First-principles data

gaseous CHFClBr⁺, doublet, cation of: bromochlorofluoromethane; ωB97X-D3(BJ); Br–C–H valence angle 110 °; Cl–C–F valence angle 114 °; Cl–C–H valence angle 113 °; F–C–H valence angle 114 °
gaseous CHCl2Br⁺, doublet, cation of: bromodichloromethane; ωB97X-D3(BJ); Br–C–H valence angle 108 °; θ_Cl-C-Cl 116 °; smallest Cl–C–H bond angle 111 °; maximum Cl–C–H valence angle 114 °